First-principles data

compound; case; method; remark; relative enthalpy ΔH at 298 K (isolated reactants taken as zero) [kJ/mol]
pre-reaction complex of the gas-phase protonolysis Ta(N(CH3)2)5 + N2H4 → Ta(N(CH3)2)4(NH2NH) + HN(CH3)2; total electron spin 0; ωB97M-V//ωB97X-D3(BJ); not checked against measurements; -55.4
reactant complex of the gas-phase ligand exchange MoO2(acac)2 + BCl3 → MoO2(acac)Cl + BCl2OC(CH3)(CHC(CH3)(O)); "singlet; acac: acetylacetonate"; ωB97M-V//ωB97X-D3(BJ) (ωB97X-V for some structures); not checked against measurements; -81.0
intermediate on the gas-phase potential energy surface for RuF5 + Si2Cl6 → Ru(SiCl3)F4 + SiCl3F; multiplicity 4, sole reacting bonds old Ru-F and new Si-F; PBE0-D3(BJ)//ωB97X-D3(BJ); not checked against measurements; -111.6
product-side complex on the gas-phase ligand-exchange pathway from Nb(CH3)3Cl2 + BH3 to NbH(CH3)2Cl2 + BH2CH3; total electron spin 0; r²SCAN-D4//ωB97X-D3(BJ); not checked against measurements; -155.2
the reactant complex of the gas-phase oxidative addition RhH(PF3)3 + NH3 → RhH2(NH2)(PF3)3; singlet; ωB97M-V//ωB97X-D3(BJ); not checked against measurements; -89.0
reactant complex of the gas-phase abstraction Ru(acac)2(CO)2 + CH3 → Ru(CH3C(O)CHC(CH2)O)(acac)(CO)2 + CH4; "doublet; acac: acetylacetonate"; ωB97M-V//ωB97X-D3(BJ); not checked against measurements; -7.3
the reactant complex of the gas-phase abstraction Sc(N(CH3)2)3 + NH2 → Sc(CH3NCH2)(N(CH3)2)2 + NH3; doublet; PW6B95-D3(BJ)//ωB97X-D3(BJ); not checked against measurements; -195.6
the reactant complex of the gas-phase abstraction CoCl2 + SiCl3 → CoCl + SiCl4; triplet; ωB97M-V//ωB97X-D3(BJ); not checked against measurements; -111.4
reactant adduct in the vapor-phase protolysis step Ti(CH3)Cl3 + HCOOH → Ti(HCOO)Cl3 + CH4; total electron spin 0; r²SCAN-D4//ωB97X-D3(BJ); not checked against measurements; -42.6
reactant adduct in the vapor-phase protolysis step InCl2F + HCl → InCl3 + HF; total electron spin 0; r²SCAN-D4//ωB97X-D3(BJ); not checked against measurements; -48.7
entrance-channel complex of the gas-phase oxygen transfer RhCl(PF3)2 + N2O → RhOCl(PF3)2 + N2; total electron spin 0; PW6B95-D3(BJ)//ωB97X-D3(BJ); not checked against measurements; -47.6
reactant complex of the gas-phase reaction HfCp2Cl2 + SiH(OSiH3)3 → HfHCpCl2 + Si(OSiH3)3(cyclo[CHCHCHCHCH]); "singlet; second reactant: a molecular model of a hydride; surface modeled: silica"; ωB97M-V//ωB97X-D3(BJ); not checked against measurements; -29.9
reactant adduct in the vapor-phase protolysis step W(OH)2F4 + H2O → W(OH)3F3 + HF; total electron spin 0; PBE0-D3(BJ)//ωB97X-D3(BJ); not checked against measurements; -46.8
the reactant complex of the gas-phase abstraction HfI4 + SiCl3 → HfI3 + SiCl3I; doublet; ωB97M-V//ωB97X-D3(BJ); "not checked against measurements; strong spin-orbit coupling is left out"; -31.5
reactant complex of the gas-phase insertion Ti(CH3)2Cp2 + SiCl2 → Ti(SiCl2CH3)(CH3)Cp2; total electron spin 0; ωB97M-V//ωB97X-D3(BJ); not checked against measurements; -26.3
the reactant complex of the gas-phase ligand exchange Nb((CH3)3CN)(N(CH3)2)3 + BCl3 → Nb((CH3)3CN)(N(CH3)2)2Cl + BCl2N(CH3)2; singlet; ωB97M-V//ωB97X-D3(BJ); not checked against measurements; -175.0